Computed values

Crystal, System, Theory, Remark, Trap depth E_c − E_t (0/−2) [eV]
O interstitial defect in amorphous InGaZnO4, "at a site where it rests at charge 0 as a peroxide ion, with O bonded to Ga at 1.85 Å, In at 2.28 Å, In at 2.29 Å, and O bonded to Zn at 1.96 Å, In at 2.22 Å", DFT (r2SCAN), "a learned potential made the glass; not checked against measurements, and a related check on crystals missed; the RPA puts such levels lower in energy; one site in one model", 0.85